Calculations on a substitutional Ge impurity at the Ga site (GeGa) in Heusler FeCo₂Ga (1-in-8 replacement) with GGA-PBEsol yield a substitution energy of 0.02 eV.
Calculations on a substitutional Pd impurity at the Zn site (PdZn) in LiNbO3-type zinc metastannate (1-in-8 replacement) with optB88-vdW (remark: doubtful: it includes the strain energy of another functional's geometry) yield a substitution energy of 3.66 eV.
Calculations on Cu substituting for Zn (site 1 of 2) in La4Zn3Si5 in P-6m2 (1 in 9) with r²SCAN yield a substitution energy of 0.15 eV.
Calculations on a substitutional Al impurity at the As site (AlAs) (site 2 of 2) in La₆GeAs₃S₂ in #2 (1-in-9 replacement) with HSE (remark: doubtful: it includes the strain energy of another functional's geometry) yield a substitution energy of 4.08 eV.
With GGA-PBEsol, we obtain for a substitutional Fe impurity at the Ga site (FeGa) (site 2 of 3) in InGa₅PAs₅ in #3 (1-in-10 replacement) (remark: doubtful) a substitution energy of 1.74 eV.
Calculations on a substitutional Si impurity at the Ge site (SiGe) in HgGeSb₂ in #122 (1-in-10 replacement) with r2SCAN+D3(BJ)-ATM yield a substitution energy of 0.14 eV.
Calculations on a substitutional Mg impurity at the Ni site (MgNi) in 2H-barium nickelate in #194 (1-in-6 replacement) with HSE (remark: doubtful: it includes the strain energy of another functional's geometry) yield a substitution energy of 0.78 eV.
Calculations on a substitutional Zr impurity at the Ca site (ZrCa) (12-fold site) in Ca₃Zn₂Ga₉ in #12 (1-in-6 replacement) with MACE-MPA-0 (machine-learned potential) yield a substitution energy of 0.86 eV.
With PET-MAD-S 1.6 (machine-learned potential), we obtain for a substitutional Cl impurity at the Se site (ClSe) in ordered ScSe₀.₂S₀.₈ in #166 (1-in-4 replacement) a substitution energy of 0.68 eV.
With GGA-PBEsol, we obtain for a substitutional Cl impurity at the S site (ClS) (next to 2 Ac, 1 La and 3 Rb) in Rb₂AcLaS₄ in #10 (1-in-16 replacement) a substitution energy of 0.32 eV.
Calculations on a substitutional O impurity at the F site (OF) (next to 1 Hf and 1 Li) in Li₂CaHfF₈ in #82 (1-in-32 replacement) with r²SCAN yield a substitution energy of 3.88 eV.
Calculations on a substitutional Mg impurity at the Sc site (MgSc) in ScTiNi in #189 (1-in-9 replacement) with SevenNet-0 (machine-learned potential) yield a substitution energy of 0.46 eV.
With r2SCAN+rVV10, we obtain for a substitutional Pb impurity at the Ge site (PbGe) in rutile germanium dioxide (1-in-8 replacement) a substitution energy of 3.98 eV.
Calculations on a substitutional Al impurity at the Ge site (AlGe) (next to 2 Ge and 2 Si) in ordered Si₀.₅Ge₀.₅ in #146 (1-in-16 replacement) with MACE-MPA-0 (machine-learned potential) yield a substitution energy of 0.06 eV.
With DFT-LDA, we obtain for a substitutional Y impurity at the Ca site (YCa) in CaSO₄ (calcium sulfate) in #181 (1-in-6 replacement) (remark: doubtful: it includes the strain energy of another functional's geometry) a substitution energy of 2.22 eV.
With DFT-LDA, we obtain for a substitutional Na impurity at the Mg site (NaMg) in Mg₂ZrO₄ in #141 (1-in-8 replacement) (remark: doubtful: it includes the strain energy of another functional's geometry) a substitution energy of 4.75 eV.